When Ba₂V₂O₇ in C2/m is calculated with DFT (r2SCAN), the Ba 5p orbital occupancy per atom is 5.9, the centroid of the occupied Ba 5p PDOS (E_VBM = 0) is -9.98 eV, the V 3d orbital occupancy per atom is 3.0, the centroid of the occupied V 3d PDOS (E_VBM = 0) is -2.73 eV, the O 2p orbital occupancy per atom is 4.9 and the centroid of the occupied O 2p PDOS (E_VBM = 0) is -1.70 eV.
We ran r2SCAN+rVV10 on SrCaMnSe₃ in Cmcm and found that its Mn 3d orbital occupancy per atom is 5.4, its centroid of the occupied Mn 3d PDOS (E_VBM = 0) is -2.51 eV, its Se 4p orbital occupancy per atom is 5.2 and its centroid of the occupied Se 4p PDOS (E_VBM = 0) is -1.97 eV.
When RaLaAlO4 in P212121 is calculated with DFT (r2SCAN), the O 2p orbital occupancy per atom is 5.1 and the centroid of the occupied O 2p PDOS (E_VBM = 0) is -1.42 eV.
We ran DFT (r2SCAN) on BaMg₂InGa in I4mm and found that its Ga 4s orbital occupancy per atom is 1.5, its occupied Ga 4s band center relative to the Fermi level is -5.97 eV, its Ga 4p orbital occupancy per atom is 3.3 and its occupied Ga 4p band center relative to the Fermi level is -1.48 eV.
When ZrNiRhPt in Pmmm is calculated with DFT (r2SCAN), the Zr 4d orbital occupancy per atom is 3.0, the occupied Zr 4d band center relative to the Fermi level is -3.28 eV, the Ni 3d orbital occupancy per atom is 8.8, the occupied Ni 3d band center relative to the Fermi level is -1.79 eV, the Rh 4d orbital occupancy per atom is 8.3 and the occupied Rh 4d band center relative to the Fermi level is -2.70 eV.
We ran r2SCAN+rVV10 on RbNaThBr6 in P-31c and found that its Rb 4p orbital occupancy per atom is 6.0, its centroid of the occupied Rb 4p PDOS (E_VBM = 0) is -8.66 eV, its Th 6d orbital occupancy per atom is 2.1, its Th 5f orbital occupancy per atom is 0.6, its centroid of the occupied Th 5f PDOS (E_VBM = 0) is -0.52 eV and its Br 4p orbital occupancy per atom is 5.5.
When Y₂Ni₂In in P4/mbm is calculated with DFT (r2SCAN), the Y 4d orbital occupancy per atom is 2.2, the occupied Y 4d band center relative to the Fermi level is -2.16 eV, the Ni 3d orbital occupancy per atom is 8.9, the occupied Ni 3d band center relative to the Fermi level is -1.72 eV, the In 5s orbital occupancy per atom is 1.2 and the occupied In 5s band center relative to the Fermi level is -5.94 eV.
We ran DFT (r2SCAN) on Sc₂WMn₃ in C2/m and found that its Sc 3d orbital occupancy per atom is 1.9, its occupied Sc 3d band center relative to the Fermi level is -1.53 eV, its W 5d orbital occupancy per atom is 5.4, its occupied W 5d band center relative to the Fermi level is -2.06 eV, its Mn 3d orbital occupancy per atom is 5.7 and its occupied Mn 3d band center relative to the Fermi level is -2.70 eV.
When ZrSe₃ in Cmcm is calculated with r2SCAN+rVV10, the Zr 4d orbital occupancy per atom is 2.8, the Se 4p orbital occupancy per atom is 4.3 and the centroid of the occupied Se 4p PDOS (E_VBM = 0) is -2.84 eV.
When Ta₃Nb₂Al in Cmmm is calculated with DFT (r2SCAN), the Ta 5d orbital occupancy per atom is 3.9, the occupied Ta 5d band center relative to the Fermi level is -1.88 eV, the Nb 4d orbital occupancy per atom is 4.4, the occupied Nb 4d band center relative to the Fermi level is -1.78 eV, the Al 3p orbital occupancy per atom is 2.4 and the occupied Al 3p band center relative to the Fermi level is -2.80 eV.
We ran DFT (r2SCAN) on Mg₂CrPd₈ in C2/m and found that its Cr 3d orbital occupancy per atom is 4.8, its occupied Cr 3d band center relative to the Fermi level is -1.65 eV, its Pd 4d orbital occupancy per atom is 9.4 and its occupied Pd 4d band center relative to the Fermi level is -2.59 eV.
When Sr₂MoO₅ in P1 is calculated with DFT (r2SCAN), the Mo 4d orbital occupancy per atom is 3.4, the centroid of the occupied Mo 4d PDOS (E_VBM = 0) is -5.38 eV, the O 2p orbital occupancy per atom is 5.0 and the centroid of the occupied O 2p PDOS (E_VBM = 0) is -2.94 eV.
When Y₂Pt₃Zn in Fmmm is calculated with DFT (r2SCAN), the Y 4d orbital occupancy per atom is 2.0, the occupied Y 4d band center relative to the Fermi level is -3.03 eV, the Pt 5d orbital occupancy per atom is 9.1, the occupied Pt 5d band center relative to the Fermi level is -3.28 eV, the Zn 3d orbital occupancy per atom is 9.9 and the occupied Zn 3d band center relative to the Fermi level is -7.49 eV.
We ran DFT (r2SCAN) on LaFeBC in P4/nmm and found that its B 2p orbital occupancy per atom is 2.6, its occupied B 2p band center relative to the Fermi level is -4.00 eV, its C 2p orbital occupancy per atom is 3.2 and its occupied C 2p band center relative to the Fermi level is -2.76 eV.
We ran DFT (r2SCAN) on Li₂ZrS₃ in C2/m and found that its Zr 4d orbital occupancy per atom is 2.6, its S 3p orbital occupancy per atom is 4.9 and its centroid of the occupied S 3p PDOS (E_VBM = 0) is -2.03 eV.
We ran r2SCAN+U on CuCrSbO₆ in P4₂nm and found that its Sb 5p orbital occupancy per atom is 1.0, its centroid of the occupied Sb 5p PDOS (E_VBM = 0) is -5.35 eV, its O 2p orbital occupancy per atom is 5.0 and its centroid of the occupied O 2p PDOS (E_VBM = 0) is -3.25 eV.
We ran DFT (r2SCAN) on Ba3TiO5 in I4/mcm and found that its Ba 5p orbital occupancy per atom is 5.9, its centroid of the occupied Ba 5p PDOS (E_VBM = 0) is -11.58 eV, its Ti 3d orbital occupancy per atom is 2.2, its centroid of the occupied Ti 3d PDOS (E_VBM = 0) is -3.39 eV, its O 2p orbital occupancy per atom is 5.2 and its centroid of the occupied O 2p PDOS (E_VBM = 0) is -2.41 eV.
We ran DFT (r2SCAN) on BaAg₂GeS₄ in I4̄2m and found that its Ag 4d orbital occupancy per atom is 9.8, its centroid of the occupied Ag 4d PDOS (E_VBM = 0) is -3.80 eV, its Ba 5p orbital occupancy per atom is 6.0, its centroid of the occupied Ba 5p PDOS (E_VBM = 0) is -13.23 eV, its Ge 4s orbital occupancy per atom is 1.2 and its centroid of the occupied Ge 4s PDOS (E_VBM = 0) is -11.06 eV.
We ran r2SCAN+rVV10 on RbAuCl4 in C2/c and found that its Rb 4p orbital occupancy per atom is 6.0, its centroid of the occupied Rb 4p PDOS (E_VBM = 0) is -8.37 eV, its Au 5d orbital occupancy per atom is 9.0, its centroid of the occupied Au 5d PDOS (E_VBM = 0) is -3.49 eV, its Cl 3p orbital occupancy per atom is 5.4 and its centroid of the occupied Cl 3p PDOS (E_VBM = 0) is -1.48 eV.
We ran DFT (r2SCAN) on SrLa₂Pd₄As₄ in Pmmm and found that its As 4s orbital occupancy per atom is 1.6, its occupied As 4s band center relative to the Fermi level is -11.63 eV, its As 4p orbital occupancy per atom is 3.8 and its occupied As 4p band center relative to the Fermi level is -3.59 eV.
When C₁₂H₁₁N₃O₄ in P2₁ is calculated with r2SCAN+rVV10, the C 2p orbital occupancy per atom is 2.7, the centroid of the occupied C 2p PDOS (E_VBM = 0) is -5.03 eV, the H 1s orbital occupancy per atom is 0.6, the centroid of the occupied H 1s PDOS (E_VBM = 0) is -6.40 eV, the O 2p orbital occupancy per atom is 4.5 and the centroid of the occupied O 2p PDOS (E_VBM = 0) is -3.29 eV.
We ran r2SCAN+rVV10 on Cs₂LiGeBr₅ in Cmc2₁ and found that its Cs 5p orbital occupancy per atom is 6.0, its centroid of the occupied Cs 5p PDOS (E_VBM = 0) is -6.96 eV, its Ge 4s orbital occupancy per atom is 2.0, its centroid of the occupied Ge 4s PDOS (E_VBM = 0) is -5.93 eV, its Ge 4p orbital occupancy per atom is 1.6 and its Br 4p orbital occupancy per atom is 5.6.
When Mg₂MnIrO₆ in R3 is calculated with r2SCAN+U, the Mn 3d orbital occupancy per atom is 4.9, the occupied Mn 3d band center relative to the Fermi level is -4.54 eV, the Ir 5d orbital occupancy per atom is 6.5, the occupied Ir 5d band center relative to the Fermi level is -4.17 eV, the O 2p orbital occupancy per atom is 5.1 and the occupied O 2p band center relative to the Fermi level is -4.19 eV.
We ran DFT (r2SCAN) on BaGaSbO₅ in C2/c and found that its Ba 5p orbital occupancy per atom is 5.9, its centroid of the occupied Ba 5p PDOS (E_VBM = 0) is -9.65 eV, its Ga 4s orbital occupancy per atom is 0.5, its centroid of the occupied Ga 4s PDOS (E_VBM = 0) is -5.47 eV, its Ga 4p orbital occupancy per atom is 0.8 and its centroid of the occupied Ga 4p PDOS (E_VBM = 0) is -3.12 eV.
When β-Sn₂P₂O₇ is calculated with DFT (r2SCAN), the O 2p orbital occupancy per atom is 5.0 and the centroid of the occupied O 2p PDOS (E_VBM = 0) is -3.95 eV.
We ran r2SCAN+rVV10 on HgInSeI in P3m1 and found that its Hg 5d orbital occupancy per atom is 9.9, its centroid of the occupied Hg 5d PDOS (E_VBM = 0) is -6.53 eV, its In 5s orbital occupancy per atom is 1.2, its centroid of the occupied In 5s PDOS (E_VBM = 0) is -5.41 eV, its In 5p orbital occupancy per atom is 1.7 and its Se 4p orbital occupancy per atom is 4.5.
We ran r2SCAN+U on TmMoO₄ in C2/c and found that its Tm 5d orbital occupancy per atom is 1.1, its centroid of the occupied Tm 5d PDOS (E_VBM = 0) is -4.66 eV, its Mo 4d orbital occupancy per atom is 3.5, its centroid of the occupied Mo 4d PDOS (E_VBM = 0) is -4.94 eV, its O 2p orbital occupancy per atom is 4.9 and its centroid of the occupied O 2p PDOS (E_VBM = 0) is -3.96 eV.
We ran DFT (r2SCAN) on MgSiO₃ perovskite and found that its Si 3p orbital occupancy per atom is 0.9, its centroid of the occupied Si 3p PDOS (E_VBM = 0) is -5.56 eV, its O 2p orbital occupancy per atom is 5.3 and its centroid of the occupied O 2p PDOS (E_VBM = 0) is -2.72 eV.
We ran DFT (r2SCAN) on Dy(IO₃)₃ in P2₁/c and found that its Dy 5d orbital occupancy per atom is 1.1, its centroid of the occupied Dy 5d PDOS (E_VBM = 0) is -3.15 eV, its I 5p orbital occupancy per atom is 2.2, its centroid of the occupied I 5p PDOS (E_VBM = 0) is -4.91 eV, its O 2p orbital occupancy per atom is 4.9 and its centroid of the occupied O 2p PDOS (E_VBM = 0) is -2.14 eV.
We ran DFT (r2SCAN) on NpFeRh₂ in P4/mmm and found that its Rh 4d orbital occupancy per atom is 8.2 and its occupied Rh 4d band center relative to the Fermi level is -2.95 eV.
When SrAgAu in P6̄m2 is calculated with DFT (r2SCAN), the Ag 4d orbital occupancy per atom is 9.9, the occupied Ag 4d band center relative to the Fermi level is -4.95 eV, the Au 5d orbital occupancy per atom is 9.9 and the occupied Au 5d band center relative to the Fermi level is -4.48 eV.
When C₁₆H₁₆CoN₂O₄ in P1̄ is calculated with r2SCAN+rVV10, the C 2p orbital occupancy per atom is 2.6, the centroid of the occupied C 2p PDOS (E_VBM = 0) is -5.92 eV, the O 2p orbital occupancy per atom is 4.7 and the centroid of the occupied O 2p PDOS (E_VBM = 0) is -4.35 eV.